DFT results

wurtzite GaN (space group P63mc), F on N's site next to Sc on Ga's site, in its lowest form at each charge by DD-r2SCAN (remark: not checked against measurements) → V_rel (q = 0) 9.5 Å3, strain derivative of the formation energy in charge state 0 under tensile biaxial strain in the (001) plane -135 meV/%, minimum ∂E_form/∂ε over orientations, uniaxial tension along [100] with lateral relaxation, charge state 0 -56 meV/%, rate of change of the formation energy with uniaxial-stress tensile strain along [100], q = 0, highest value over orientations -40 meV/%
AlN, substitutional Be impurity at the Al site next to a substitutional Ca impurity at the Al site, in its lowest form at each charge by HSE06 (remark: not checked against measurements) → relaxation volume of the defect with charge -1, electron chemical potential at the VBM 7.3 Å3, relaxation volume for q = -1, EF at the CBM 0.3 Å3, strain derivative of the defect formation energy, dE_f/dε, for biaxial tension in the (001) plane, q = -1, EF at the VBM -271 meV/%, strain derivative of the defect formation energy for uniaxial stress along [100] (tensile strain positive), charge state -1, EF at the VBM, minimum over defect orientations -111 meV/%, maximum strain derivative of the defect formation energy over orientations, uniaxial tension along [100], charge state -1, Fermi level at the VBM -84 meV/%